Simulation summary

β-sodium aluminate by Boltzmann equation in r2SCAN => ratio of coherence conductivity κ_c to total lattice thermal conductivity κ_L at room temperature (BTE with the r2SCAN functional) 6.00 %, max-to-min anisotropy ratio of the phonon thermal conductivity at room temperature from r²SCAN BTE calculations 1.43, r2SCAN BTE phonon thermal conductivity κ_ph in the direction of poorest heat conduction at room temperature 7.52 W/(m·K), r2SCAN Boltzmann-equation mean phonon linewidth relative to frequency at room temperature 1.80 %, directionally averaged lattice contribution to the thermal conductivity at room temperature (DFT, r2SCAN) 9 W/(m·K)